Computed values

amorphous In-Zn-O with In:Zn = 1:1, O atom (bonded to 2 In and 2 Zn; 2.76 Å from the defect) at an O vacancy with one H 3.6 Å away (charge -1; as H on metal; the missing O was bonded to 1 In and 3 Zn; the metals nearest to the vacant site are In at 2.0 Å, Zn at 2.1 Å, In at 2.4 Å, In at 2.6 Å and Zn at 3.1 Å) | LAK on r2SCAN geometries (remark: such values missed their lab check; a learned potential made the glass; it may ionize in a larger cell; metals trap two of the electrons, and in HSE06 such forms are almost never as stable as charge +1) | C_Q(¹⁷O): 2.91 MHz